formula; space group; case; method; result
Bi12 Se19; #166; -; r²SCAN+rVV10; "density 7.39 g/cm³; energy above competing phases 46 meV/atom; cohesive energy 3.02 eV/atom; states at Fermi level 0.27 per eV per atom"
RbCu; Fm-3m; no spin; r²SCAN; "density 2.85 g/cm³; cohesive energy 1.68 eV/atom"
Ag12 S18 Sn1 Ti5; #4; -; r²SCAN+rVV10; "density 5.43 g/cm³; energy above competing phases 16 meV/atom; cohesive energy 4.09 eV/atom"
Ta7V12WS38; P3; -; r²SCAN; "density 4.83 g/cm³; energy above competing phases 47 meV/atom; cohesive energy 5.10 eV/atom; states at Fermi level 0.20 per eV per atom"
C5 Ta6; #65; -; r²SCAN; "density 14.54 g/cm³; energy above competing phases 70 meV/atom; cohesive energy 8.41 eV/atom; states at Fermi level 0.35 per eV per atom"
Bi1 In3 Se6; #12; -; r²SCAN+rVV10; "density 6.22 g/cm³; cohesive energy 3.27 eV/atom"
Hg1 P3 Si21 Zn3; #164; -; r²SCAN+rVV10; "density 3.16 g/cm³; energy above competing phases 35 meV/atom; cohesive energy 4.25 eV/atom"
Rh2TiIn; C2/m; -; r²SCAN; "density 9.82 g/cm³; cohesive energy 5.22 eV/atom; states at Fermi level 0.268 per eV per atom"
Al22 O40 Zn7; #1; -; r²SCAN; "density 4.31 g/cm³; energy above competing phases 27 meV/atom"
pyrochlore Bi2Ti2O7; -; -; r²SCAN+U; "density 7.54 g/cm³; energy above competing phases 48 meV/atom"
Ge1 In2 Li4 Mg1 Se4 Te4; #111; -; r²SCAN+rVV10; "density 4.39 g/cm³; cohesive energy 3.26 eV/atom"
Ga1 Mn5 N2; #65; -; r²SCAN; "density 6.47 g/cm³; energy above competing phases 11 meV/atom; cohesive energy 4.00 eV/atom; states at Fermi level 0.56 per eV per atom"